First-principles data

the reaction Al(acac)I2* → AlI2* + acac* on Al-terminated θ-CuAl2(001), acac: acetylacetonate | r²SCAN+rVV10//rev-vdW-DF2 (remark: the same calculation in rev-vdW-DF2 missed its lab check; DFT didn't follow the whole path) | Ea,app (from the gas-phase reactant) -1.35 eV
wurtzite aluminum nitride, N-on-Al antisite defect (N_Al), charge +1, spin 1/2, about Cs symmetry, nucleus: Al with 4 N at 1.86 to 2.09 Å, 3.09 Å from the atom with the most spin, mean of 2 alike | HSE06 (remark: the isotropic part lacks core polarization) | isotropic hyperfine parameter a for ²⁷Al 3.16 MHz | axial part b of the aluminum-27 hyperfine interaction (A∥ = A_iso + 2b) 0.98 MHz
gas-phase reaction SiMe3(OEt) → SiMe2(OEt) + Me | PBE0-D3(BJ) | Si-C bond distance to the departing ligand in the reactant complex 1.870 Å | sum of Wiberg-Mayer bond orders to the leaving ligand 0.85 | relaxed force constant of the bond that breaks 284 N/m | net Bader charge on the leaving group in the reactant -0.71 e | electronic bond dissociation energy without fragment relaxation 428 kJ mol⁻¹
Rh (Fm-3m), step along [010] on the (100) surface, unreconstructed, one layer high, from the vicinal (401) surface with terraces 7.5 Å wide | PBEsol | relaxation-induced lowering of the step energy E_step per repeat unit along the edge 94 meV | total coordination deficit per step period relative to the terraces (r_cut = 3.20 Å) 2 | unit cell length along the step edge 3.77 Å | h_step 1.89 Å
amorphous In-Ga-Zn-O (In:Ga:Zn = 10:1:1), In atom (bonded to 5 O at 2.06 to 2.18 Å), quenched sample no. 1, free of defects | r2SCAN (remark: such values missed their lab check, which had only other elements; a learned potential made the glass) | indium-115 quadrupolar coupling C_Q 207 MHz | ηQ 0.20
amorphous InGaZnO4 (cooled at 270 K/ps), Zn atom (neighbours O at 1.97, 1.98, 2.07 and 2.10 Å; nearest metal Ga at 2.83 Å; 4.38 Å from the defect) at an O vacancy (charge +1; the missing O was bonded to 1 In, 1 Ga and 2 Zn; nearest metals Ga at 1.6 Å, Zn at 2.1 Å, In at 2.3 Å, Zn at 2.7 Å and Ga at 3.4 Å) | HSE06 on r²SCAN geometries (remark: not checked against measurements; a learned potential made the glass; the structure isn't a minimum in HSE06; the isotropic part lacks core polarization; this form is never the stable one in HSE06) | contact hyperfine coupling to the Zn-67 nucleus 9.1 MHz | principal value of A(⁶⁷Zn) with the smallest magnitude 8.8 MHz | intermediate-magnitude principal component of the zinc-67 hyperfine interaction 9.1 MHz | largest-magnitude principal value of the ⁶⁷Zn hyperfine tensor 9.3 MHz
a free-standing (010) film of 6 cation layers cut from polar orthorhombic (Pca21) Hf0.5Zr0.5O2, polar axis c, Hf and Zr in alternate planes, at +1.5% biaxial strain, bare | one-shot HSE06 on r²SCAN+rVV10 orbitals and geometries (remark: not checked against measurements) | bulk energy difference ΔE (equally strained parent crystal minus unstrained monoclinic P21/c) 84.4 meV per cation
aminated m-HfO2(001) with 3.8 bridging NH2 and 3.8 bridging OH per nm², etch step *Hf + *NH2 + HF(g) + H2O(g) → *Hf-F + H2O(g) + NH3(g) (HF turning NH2 into NH3, with H2O as the proton's relay), surface area of 1.06 nm² per cell | HSE06-D3(BJ)//r²SCAN+rVV10 (remark: not checked against measurements; the surface is metastable, as it has a lower form) | ΔEco-ads of the two molecules prior to reaction (negative means binding) -1.04 eV | E_rxn, isolated reactants to isolated products -0.21 eV | ΔE_rxn (separated reactants → separated products, most favourable site found) -0.94 eV | E(adsorbed products) − E(separated reactants) -1.97 eV
hexagonal gallium nitride, Na-for-Ga substitution (Na_Ga), charge -1, spin 1/2, about Cs symmetry, nucleus: Ga with 4 N at 1.87 to 1.98 Å, 3.96 Å from the atom with the most spin, mean of 2 alike | DD-PBE0 on HSE06 geometries | e²qQ/h for ⁶⁹Ga -20.3 MHz | Voronoi spin population of the atom -0.001 electrons
O vacancy in an Ru(0001)-electrode stack of amorphous SiO2 holding 1.1 more O per nm², N = 10.5×10¹³ cm⁻², a-SiO2 site coordinated to 2 Si, 3.8 Å from the electrode's outermost plane at interface 1 | LAK (remark: one site in one model) | ΔN_Bader of the electrode due to the defect (positive for electrons gained) -0.03
adlayer of HfCp on Si-terminated HfSi(210) (axes b < c < a), in-plane cell area 1.07 nm² | rev-vdW-DF2 | electron work function at a surface coverage of 0.9 nm⁻² 3.75 eV | Bader net charge per adsorbed species (mean) at 0.9/nm² 0.52 e | electron work function at a surface coverage of 2.8 nm⁻² 3.91 eV | Bader net charge per adsorbed species (mean) at 2.8/nm² 0.32 e | electron work function at a surface coverage of 3.7 nm⁻² 3.44 eV | Bader net charge per adsorbed species (mean) at 3.7/nm² 0.30 e
an isolated pair of neutral B and Mg atoms, lowest electronic state found, classical scattering by the repulsive part of the potential, by centre-of-mass energy | scalar-relativistic PBE0 (remark: not checked against measurements) | momentum transfer cross-section σmt at a collision energy of 100 eV 1.59 Å² | momentum transfer cross-section σmt at a collision energy of 300 eV 0.769 Å² | momentum transfer cross-section σmt at a collision energy of 1000 eV 0.297 Å² | momentum transfer cross-section σmt at a collision energy of 3000 eV 0.0963 Å²
H⁻ + V(O)H⁺ ion-pair channel of gas-phase V(O)H2 under electron impact | r²SCAN-D4//ωB97X-D3(BJ) (remark: not checked against measurements) | thermochemical onset at 0 K 9.99 eV
the gas-phase dissociative electron attachment e⁻ + WCp2H → WCpH + Cp⁻ | PBE0-D3(BJ)//ωB97X-D3(BJ) (remark: not checked against measurements) | thermochemical onset at 0 K 3.62 eV
gas-phase ion-pair formation e⁻ + As(vinyl) → As⁻ + C2H3⁺ + e⁻ | CCSD(T)//ωB97X-D3(BJ) (remark: not checked against measurements) | thermochemical onset at 0 K 10.64 eV
amorphous Si3N4 (NH2: 4.3 nm⁻², NH: 4.3 nm⁻²), reacted CO (inserted into a surface Si-N bond), surface coverage 0.86 nm⁻² | r²SCAN on r²SCAN+rVV10 geometries (remark: one small patch, and a learned potential made the glass; the surface is metastable, as it has a lower form; other products may be lower) | change in the vacuum energy level from the adsorbate-free to the adsorbate-covered surface 0.57 eV